formula, case, functional, remark, result
clean Cu(111) surface, "reaction Ru(EtCp)(NC4H4) → C11H12NRu* + H* (by C-H scission; Ru(EtCp)(NC4H4) = (ethylcyclopentadienyl)(pyrrolyl)ruthenium) at a full inhibitor layer of butanethiol (bound by BuSH → C4H9S* + ½ H2; 6.1 per nm²), 1.48 nm² cell", optB88-vdW//r2SCAN+rVV10, "not checked against measurements; a surface atom is drawn up, over an unknown barrier; from a constrained structure, not a true saddle", "transition-state level, with the zero of energy at the separated reactants 3.92 eV; activation energy from the adsorbed state 4.49 eV; ΔETS, inhibited minus uninhibited surface, each at its best site 3.47 eV"
bare TiN(100), "TiBr4 adsorbed on a full inhibitor layer of aniline (bound by aniline → C6H6N* + ½ H2; 4.5 per nm²), 1.78 nm² cell, gas at 10 Pa", transition-state theory on rev-vdW-DF2//r2SCAN+rVV10, not checked against measurements; with estimated vibrations, "log10(equilibrium coverage) of the molecularly adsorbed species at 400 °C, as a fraction of sites and with reactions neglected -10.9"
bare Mo(110), "Mo(CO)6 adsorbed on a full inhibitor layer of octylphosphonic acid (bound by OctPO3H2 → PC8H18O3* + ½ H2; 5.9 per nm²), less one molecule per cell,, 1.54 nm² cell", transition-state theory on rev-vdW-DF2//r2SCAN+rVV10, not checked against measurements; the reference layer relaxed to a lower form; with estimated vibrations, activation energy for molecular desorption from the Arrhenius equation at 250 °C 0.39 eV; common logarithm of k_des in s⁻¹ for the molecularly adsorbed species leaving intact at 150 °C 11.7; common logarithm of k_des in s⁻¹ for the molecularly adsorbed species leaving intact at 250 °C 12.7
clean Ru(0001) surface, "reaction [C8H19O3P]* + Ru(tmm)(CO)3 → [C8H19O3P]Ru(tmm)(CO)2* + CO (Ru(tmm)(CO)3 = tricarbonyl(trimethylenemethane)ruthenium) at a full inhibitor layer of octylphosphonic acid (bound by OctPO3H2 → PC8H18O3* + ½ H2; 5.7 per nm²), 1.57 nm² cell", rev-vdW-DF2//r2SCAN+rVV10, "not checked against measurements; a structure isn't fully relaxed; an inhibitor lifts off the surface, over an unknown barrier; from a constrained structure, not a true saddle", "transition-state level, with the zero of energy at the separated reactants 3.37 eV; activation energy from the adsorbed state 3.67 eV"
alpha-cristobalite SiO2(101) with 4.9 surface NH2 sites/nm², "methoxo(methyl)bis(methylcyclopentadienyl)hafnium adsorbed, 1.63 nm² cell", r2SCAN+rVV10, "the slab has a lower form; the surface is metastable, as it has a lower form", "Δμz of the cell on adsorption, with z along the outward normal and positive meaning positive end outward -0.47 e Å; zero-point energy correction to the adsorption energy 0.03 eV; entropy change on adsorption (harmonic approximation, 250 °C, 1 bar) -205 J/(mol K)"
amorphous HfO2 surface with an OH density of 6.7 nm⁻², "reaction O-H* + HfCl4 → O-HfCl3* + HCl at a full inhibitor layer of 1,3-dimethylimidazol-2-ylidene (bound by IMe + H* → C5H9N2*; 0.8 per nm²), 1.19 nm² cell, gas at 10 Pa", transition-state theory on rev-vdW-DF2//r2SCAN+rVV10, "not checked against measurements; from a constrained structure, not a true saddle; one patch of a glass that a learned potential made; the products lie above the transition state; with estimated vibrations", "log10 of the net rate per site in s⁻¹ at 150 °C, ignoring competing reactions -3.5; log10 of the net rate per site in s⁻¹ at 250 °C, ignoring competing reactions 0.0; log10 of the net rate per site in s⁻¹ at 350 °C, ignoring competing reactions 2.3"
clean W(110) surface, "reaction [C4H7O]* + MoF6 → F* + [C4H7O]MoF5* at a full inhibitor layer of butanal (bound by butanal → C4H7O* + ½ H2; 4.0 per nm²), 1.48 nm² cell, gas at 10 Pa", transition-state theory on optB88-vdW//r2SCAN+rVV10, "not checked against measurements; from a constrained structure, not a true saddle; the top may be a constrained point on the way into the layer; with estimated vibrations", "decadic logarithm of the reverse reaction rate constant, k in s⁻¹, at 400 °C 5.8"
amorphous Si3N4 with 4.3 NH2 and 4.3 NH per nm², "bis(cyclopentadienyl)nickel adsorbed, 1.16 nm² cell", transition-state theory on optB88-vdW//r2SCAN+rVV10, not checked against measurements; one patch of a glass that a learned potential made; the slab has a lower form, activation energy for molecular desorption from the Arrhenius equation at 250 °C 0.70 eV; common logarithm of k_des in s⁻¹ for the molecularly adsorbed species leaving intact at 150 °C 8.0; common logarithm of k_des in s⁻¹ for the molecularly adsorbed species leaving intact at 250 °C 9.6; common logarithm of k_des in s⁻¹ for the molecularly adsorbed species leaving intact at 350 °C 10.7; common logarithm of k_des in s⁻¹ for the molecularly adsorbed species leaving intact at 450 °C 11.4